crystal, case, theory, remark, result
α-cristobalite SiO2(101) with 4.9 single silanols per nm², "O atom (in C6H19GaHfN3O2; bonded to Ga and Hf) of the adsorbed product of the step Ga-O-H* + Hf(NMe2)4 → Ga-O-Hf(NMe2)3* + HNMe2 (earlier: GaMe3 binds at O-H and loses Me as CH4, then H2O replaces the grafted group's Me with OH, releasing CH4 (twice)), coverage 0.61 per nm²", HSE06 ΔSCF on r2SCAN+rVV10 geometries, not checked against measurements; the product may have lower forms, core-level O 1s binding-energy shift (relative to O bonded to 2 H in gaseous H2O) -3.87 eV
ZnO, "N_O–V_O center, charge -1, atom: O with 4 Zn at 1.96 to 2.03 Å, 3.2 Å from the defect", HSE06 ΔSCF on r2SCAN geometries, such values missed their lab check, core-level O 1s binding-energy shift (relative to the perfect crystal) -0.66 eV
amorphous HfO2 with 6.7 OH per nm², "O atom (bonded to O and 2 Hf of the surface) of adsorbed atomic O, coverage 0.84 per nm²", HSE06 ΔSCF on r2SCAN+rVV10 geometries, "not checked against measurements; one small patch, and a learned potential made the glass; a bond of the surface opens; less sure, as electrons probably drifted into a level that the hole pulls down", core-level O 1s binding-energy shift (relative to O bonded to 2 H in gaseous H2O) -3.37 eV
amorphous HfO2/amorphous In3GaZn2O8 heterostructure, O atom (bonded to 1 H at 0.97 Å and 2 Hf at 2.18 to 2.25 Å; bonded to the added H; 1.2 Å into the amorphous HfO2 from the interface) at an O vacancy with added H (charge +3; 0.3 Å into the amorphous HfO2 from the interface) in a stack, r2SCAN ΔSCF on HSE06 geometries, atoms' shifts narrowly missed their lab check; one small model of the interface; includes a wider rearrangement of the stack; atoms move off their sites; the passivant doesn't stay bonded at the defect; includes this model's interface dipole, core-level O 1s binding-energy shift (relative to the mean line inside the amorphous In3GaZn2O8 without the defect) 1.68 eV
amorphous HfO2 on amorphous InGa3Zn2O8, "O atom (bonded to 1 Ga at 1.89 Å, 1 Zn at 1.99 Å and 1 Hf at 2.10 Å; 0.7 Å into the amorphous InGa3Zn2O8 from the interface) in a stack", HSE06 ΔSCF, atoms' shifts narrowly missed their lab check; one small model of the interface, core-level O 1s binding-energy shift (relative to the mean line inside the amorphous InGa3Zn2O8) -0.52 eV
bare Ru(0001), "O atom (bonded to H and C, and to Ru of the surface) of intact adsorbed MeOH, coverage 0.99 per nm²", PBEsol ΔSCF on r2SCAN+rVV10 geometries, not checked against measurements, "core-level O 1s binding-energy shift (relative to O bonded to H and C in gaseous MeOH, after adding the adsorbate-free surface's work function) -0.95 eV"
(001) silicon with HfO2 over a nitrogen-containing SiO2 interlayer, O atom (bonded to 2 Si at 1.64 to 1.69 Å with an angle of 144°; 3.4 Å from the defect's centre; 1.2 Å into the amorphous SiO2 from the Si/SiO2 interface at the channel's lower face) at a Si dangling bond (backed by three Si) (charge 0; spin moment 1 μB; 0.5 Å into the Si from the Si/SiO2 interface at the channel's lower face) in a stack, HSE06 ΔSCF, atoms' shifts narrowly missed their lab check; one small model of the interface; the mean of any spin-split line, core-level O 1s binding-energy shift (relative to the same atom without the defect) 0.00 eV
amorphous In-Ga-Zn oxide (In:Ga:Zn = 3:1:2), "O atom (neighbours Ga at 1.87 Å (which has 4 O), In at 2.17 Å (5 O), In at 2.17 Å (5 O); 2.91 Å from the defect) at an O vacancy (charge +2; the missing O was bonded to 1 In, 1 Ga and 2 Zn; nearest metals Zn at 2.3 Å, In at 2.7 Å, Zn at 2.7 Å, Ga at 2.9 Å and Ga at 3.3 Å)", LAK ΔSCF on r2SCAN geometries, "not checked against measurements; a learned potential made the glass; without the cell's charged background, about 0.2 eV higher per unit of positive charge", core-level O 1s binding-energy shift (relative to its element's mean in the defect-free film) 0.28 eV
Al2O3 on In0.5Ga0.5As(001) (cation-term.), O atom (bonded to 3 Al at 1.77 to 1.80 Å; 5.1 Å into the amorphous Al2O3 from the interface) in a stack, HSE06 ΔSCF, atoms' shifts narrowly missed their lab check; one small model of the interface; the alloy is an ordered stand-in, core-level O 1s binding-energy shift (relative to the mean line inside the amorphous Al2O3) 0.39 eV
layer of (100)-oriented o-HfO2 with an amorphous Al2O3 underlayer, O atom (bonded to 1 Al at 1.75 Å and 2 Hf at 2.10 to 2.13 Å; at the interface) in a stack, HSE06 ΔSCF, atoms' shifts narrowly missed their lab check; one small model of the interface, core-level O 1s binding-energy shift (relative to the mean line inside the orthorhombic HfO2) -0.09 eV
amorphous GaZnO_x (Ga/Zn = 1/2), O atom (of those within 4 Å) whose 1s level changes most at an O vacancy holding one H (charge +1), HSE06 ΔSCF on r2SCAN geometries, "not checked against measurements; a learned potential made the glass; without the cell's charged background, about 0.2 eV higher per unit of positive charge; some sites include a lasting rearrangement of the glass", "core-level O 1s binding-energy shift (relative to its element's mean in the defect-free film, mean over 5 sites) 0.20 eV; core-level O 1s binding-energy shift (relative to its element's mean in the defect-free film, lowest of 5 sites) -0.19 eV; core-level O 1s binding-energy shift (relative to its element's mean in the defect-free film, highest of 5 sites) 0.53 eV"
amorphous ZrO2/amorphous Al2O3 heterostructure, O atom (bonded to 1 H at 1.00 Å and 2 Al at 1.80 to 1.82 Å; bonded to the added H; 2.9 Å into the amorphous Al2O3 from the interface) at interstitial H (charge +1; 2.2 Å into the amorphous Al2O3 from the interface) in a stack, PBEsol ΔSCF on HSE06 geometries, atoms' shifts narrowly missed their lab check; one small model of the interface; includes a wider rearrangement of the stack; includes this model's interface dipole, core-level O 1s binding-energy shift (relative to the mean line inside the amorphous ZrO2 without the defect) 2.53 eV; initial-state part of the O 1s shift (relative to the mean line inside the amorphous ZrO2 without the defect) 0.98 eV; final-state (screening) part of the O 1s shift (relative to the mean line inside the amorphous ZrO2 without the defect) 1.55 eV
alpha-Al2O3, "Na_Al center, charge -2, atom: O with 3 Al at 1.77 to 1.87 Å and 1 Na at 2.04 Å, 2.0 Å from the defect", PBEsol ΔSCF on r2SCAN geometries, such values missed their lab check, core-level O 1s binding-energy shift (relative to the perfect crystal) -1.70 eV
clean (110)-oriented InP surface, "O atom (bonded to H and C, and to In of the surface) of intact adsorbed MeOH, coverage 0.68 per nm²", HSE06 ΔSCF on r2SCAN+rVV10 geometries, not checked against measurements, core-level O 1s binding-energy shift (relative to O bonded to H and C in gaseous MeOH) -0.82 eV
TiN(001)/a-Al2O3/TiN(001) stack with 5.2 extra O atoms per nm², O atom (bonded to 3 Al at 1.89 to 2.05 Å and 1 Ti at 2.21 Å; 2.3 Å from the defect's centre; 2.1 Å into the amorphous Al2O3 from the electrode's outer plane) at an O vacancy (3.9 Å into the amorphous Al2O3 from the electrode's outer plane) in a stack, r2SCAN ΔSCF, "atoms' shifts narrowly missed their lab check; one small model of the interface; the stack has a lower, rebuilt form; the shift's zero is unsure by a few tenths of an eV", core-level O 1s binding-energy shift (relative to the mean line 3 to 5.5 Å from the metal in the amorphous Al2O3 without the defect) -0.11 eV
amorphous In-Ga oxide (In:Ga = 1:1), "O atom (of a hydroxyl; neighbours Ga at 1.94 Å (which has 5 O), In at 2.18 Å (6 O), In at 2.54 Å (6 O); H at 1.022 Å; 1.02 Å from the defect) at interstitial H (charge +1; as a hydroxyl; nearest metals Ga at 2.4 Å, Ga at 2.5 Å, In at 2.5 Å, In at 2.6 Å and Ga at 3.1 Å)", r2SCAN ΔSCF, "a learned potential made the glass; without the cell's charged background, about 0.2 eV higher per unit of positive charge", core-level O 1s binding-energy shift (relative to its element's mean in the defect-free film) 1.17 eV